{"formula": "Sc2SbAsO6", "sg": "Pm", "xc": "MS2", "remark": "doubtful: it includes the strain energy of another functional's geometry", "energy of mixing from ScAsO3 and ScSbO3 in the R3m structure [meV/atom]": 2.967}
{"formula": "2H-SiC", "sg": "P63mc", "xc": "HLE16", "median energy of the optical transitions [eV]": 7.794}
{"formula": "ScFeAl5", "sg": "P4/mmm", "case": "Ni_{Fe} center, 1/4 substitution", "xc": "r²SCAN", "substitution energy [eV]": -1.24}
{"formula": "Sc5GaN6", "sg": "P4/mmm", "xc": "r²SCAN", "formation energy [eV/atom]": -1.85}